DFT results

Calculations on the (110) surface of La2Rh2Au (space group Cmmm) (11.4 Å film) with HSE06 yield a calculated band-gap energy of 0.0 eV.

Calculations on the (100) face of InSeO3F (space group P2_1/m, no. 11) (thickness t = 8.4 Å) with HSE06 yield a calculated band-gap energy of 4.1 eV.

With HSE06, we obtain for the (11-20) face of NbZnF6 (space group P312, no. 149) (thickness t = 10.0 Å) a calculated band-gap energy of 0.0 eV.

Calculations on AlPd4YMg2 (space group R-3m, no. 166) with HSEsol yield a mean density of states in a window of roughly ±0.4 eV centred on EF of 0.314 states/eV per atom.

Calculations on As(S) (next to 3 W) in WTaS2Se2 (space group R3m, no. 160) (25% As doping) with HSE06+D3(BJ) yield a mean density of states in a window of roughly ±0.4 eV centred on EF of 0.454 states/eV per atom.

Calculations on InTi4 (space group Immm, no. 71) with PET-MAD-S 1.6 (machine-learned potential) yield a lowest zone-center optical phonon frequency (negative if imaginary) of 105.4 cm⁻¹.

Calculations on Ag(Pd) in Cu3Ni4Pd (space group P2/c, no. 13) (1/4 substitution) with GGA-PBEsol (remark: doubtful: the average over energy may be far from the value at the Fermi level itself, and can even change the other way) yield a spin polarisation in the vicinity of the Fermi level of -40.49 %.

Calculations on Na2RbAs (space group Pmmn, no. 59) with r²SCAN yield a Debye temperature derived from elastic moduli of 190.1 K.